formula; case; method; remark; Fermi contact term of the ⁶⁹Ga nucleus [MHz]; smallest-magnitude principal value of the ⁶⁹Ga hyperfine tensor [MHz]; ⁶⁹Ga HFC tensor principal value of intermediate magnitude [MHz]; ⁶⁹Ga hyperfine principal value (largest in magnitude) [MHz]
amorphous In-Ga oxide (In:Ga = 1:5); "Ga atom (neighbours O at 1.84, 1.85, 1.87 and 1.87 Å; nearest metal Ga at 3.04 Å; 4.63 Å from the defect) at an O vacancy (charge +1; the missing O was bonded to 1 In and 2 Ga; nearest metals In at 2.1 Å, Ga at 2.2 Å, Ga at 2.4 Å, Ga at 2.8 Å and Ga at 2.8 Å)"; r2SCAN meta-GGA; "not checked against measurements; a learned potential made the glass; this method's Ga and In couplings were 30 to 70% too small in two measured radicals; the isotropic part lacks core polarization; this form is never the stable one in HSE06"; 106; 102; 103; 113
amorphous In-Ga-Zn oxide (In:Ga:Zn = 1:2:1); "Ga atom (neighbours O at 1.84, 1.89 and 2.14 Å; H at 1.99 Å; nearest metal Zn at 2.73 Å; 1.87 Å from the defect) with the most spin in its sphere at an O vacancy holding one H (charge 0; as H on metal; the missing O was bonded to 2 Ga and 1 Zn; nearest metals Ga at 1.7 Å, Ga at 1.9 Å, Zn at 2.6 Å, Ga at 3.0 Å and Ga at 3.2 Å)"; HSE06 on r2SCAN geometries; "not checked against measurements; a learned potential made the glass; it may ionize in a larger cell; this method's Ga and In couplings were 30 to 70% too small in two measured radicals; the isotropic part lacks core polarization; this form is never the stable one in HSE06"; 3704; 3636; 3638; 3837
a-In–Ga–Zn–O with cation ratio In:Ga:Zn = 1:4:1; "Ga atom (neighbours O at 1.84, 1.86, 1.87 and 1.89 Å; nearest metal Ga at 2.84 Å; 6.2 Å from the defect) at an O vacancy holding one H (charge 0; as H on metal; the missing O was bonded to 1 In, 1 Ga and 1 Zn; nearest metals Zn at 2.3 Å, Ga at 2.4 Å, In at 2.6 Å, Ga at 2.9 Å and Zn at 3.1 Å)"; r2SCAN meta-GGA; "not checked against measurements; a learned potential made the glass; this method's Ga and In couplings were 30 to 70% too small in two measured radicals; the isotropic part lacks core polarization; this form is never the stable one in HSE06"; 62.8; 60.7; 61.2; 66.6
amorphous ternary oxide containing indium and gallium in a mole ratio of 1 to 2; "Ga atom (neighbours O at 1.84, 1.85 and 1.85 Å; nearest metal Ga at 3.14 Å; 1.63 Å from the defect) with the most spin in its sphere at an O vacancy (charge +1; the missing O was bonded to 1 In and 2 Ga; nearest metals Ga at 1.6 Å, In at 1.8 Å, Ga at 2.6 Å, Ga at 3.3 Å and In at 3.4 Å)"; LAK on r2SCAN geometries; "not checked against measurements; a learned potential made the glass; the isotropic part lacks core polarization; this form is never the stable one in HSE06"; 1474; 1404; 1406; 1612